We ran r²SCAN+rVV10 on β-hafnium nitride iodide (remark: without LO-TO splitting) and found that its highest zone-center phonon frequency is 623 cm⁻¹.
When ordered AgAl0.5Ga0.5Se2 (space group I-4) is calculated with LDA, the volume is 23.6 Å³ per atom.
When the lanthanum rhodium boride LaRh3B2 (space group P6/mmm) is calculated with MACE-MPA-0 (machine-learned potential), the formation energy is -0.69 eV per atom.
We ran PBEsol on As3N5 (space group Imm2) and found that its volume is 11.4 Å³ per atom.
When MnCoPd3Ni3 intermetallic (space group P-4m2) (under uniaxial strain of -1% in the [001] direction) is calculated with PBEsol, the volume is 12.4 Å³ per atom.
When the lead titanium bismuth oxide Pb2TiBiO6 (space group Fm-3m) (at p = 4 GPa) is calculated with PET-OMat-S (machine-learned potential), the volume is 14.2 Å³ per atom.
We ran PET-OMat-S (machine-learned potential) on the niobium manganese silicide NbMnSi (space group P-62m) ((0001)-plane biaxial strain: +1.5%) and found that its energy relative to the unstrained cell is 4.016 meV/atom and its mean in-plane stress, positive in tension is 3.394 GPa.
We ran PBEsol on ordered AlP0.25As0.5Sb0.25 (space group P3m1) and found that its formation energy is -0.34 eV per atom.
We ran SevenNet-l3i5 (machine-learned potential) on the platinum bismuth antimonide Pt4Bi7Sb (space group R3) and found that its lowest optical phonon at the zone centre (negative if imaginary) is 29.68 cm⁻¹.
When KLaNiO3 (space group C2/m) is calculated with r²SCAN, the largest spin moment on one atom is 0.020 μB.
We ran LDA on MnGa4 intermetallic (space group Im-3m) (remark: doubtful) and found that its density of states within about 0.4 eV of the Fermi level is 0.438 states/eV per atom.
When thallium monoiodide (TlI) (space group F-43m) is calculated with PET-MAD-S 1.6 (machine-learned potential) (remark: doubtful: it includes the strain energy of another functional's geometry), the formation energy is -0.73 eV per atom. Experimentally, TlI (Cmcm) has a formation enthalpy of -123.8 kJ/mol (298 K).
When the iridium platinum nickel silicide IrPt2NiSi4 (space group Pm) ((001)-plane biaxial strain: -3%) is calculated with PBEsol, the longest distance from Ni to its first shell of neighbours is 2.899 Å and the strain normal to the (001) plane is 2.902 %.
We ran r²SCAN on MnFeNi (space group I4mm) (+2.25% uniaxial strain along [001]) (remark: not the ground state) and found that its net magnetic moment is 2.23 μB per atom.
We ran r²SCAN on the lead aluminum zirconium oxide PbAl2ZrO6 (space group P4/mmm) and found that its density is 7.315 g/cm³, its mean distance to the nearest neighbour is 1.986 Å, its lattice constant a is 3.695 Å, its lattice constant c is 7.455 Å and its mean distance from the Pb site to its 12 nearest neighbours is 2.749 Å.
When the strontium lanthanum indium oxide SrLaInO4 (space group I4mm) is calculated with RPBE, the hole mass (harmonic mean over directions) is 0.781 m_e.
When Au2Pb intermetallic (space group Fd-3m) (+3.6% biaxial strain in (110), no Poisson relaxation) is calculated with r²SCAN (remark: without LO-TO splitting), the highest zone-center phonon frequency is 144 cm⁻¹.
When ordered Cs0.75Rb0.25 (space group Fm-3m) ((111)-plane biaxial strain: -2%) is calculated with PBE, the volume is 105.4 Å³ per atom.
We ran PBE on HfZr3O8 (space group Immm) (on the lattice of HfNb3O8) and found that its mean distance to the nearest neighbour is 2.054 Å and its mean distance from the Zr site to its 6 nearest neighbours is 2.070 Å.
When titanium disulphide (TiS2) (space group I-42d) is calculated with HSE06, the calculated smallest direct gap is 2.591 eV.
We ran PBE on Ni3Ag3Sn2 (space group Pmm2) and found that its lattice constant a is 4.457 Å, its lattice constant b is 5.687 Å, its lattice constant c is 5.114 Å, its density is 9.442 g/cm³ and its mean distance to the nearest neighbour is 2.689 Å.
We ran PET-OMat-S (machine-learned potential) on ordered Hf0.5Ti0.5S2 (space group Pc) (remark: without LO-TO splitting) and found that its highest zone-center phonon frequency is 375 cm⁻¹.
We ran PBE on ordered In0.125Ga0.5Al0.375N (space group Cm) (under uniaxial strain of +1% in the [001] direction) and found that its calculated smallest direct gap is 1.683 eV.
We ran PBE on Sn4Ge2SeTe5 (space group P3m1) ((0001)-plane biaxial strain: +1.5%) and found that its calculated smallest direct gap is 0.409 eV.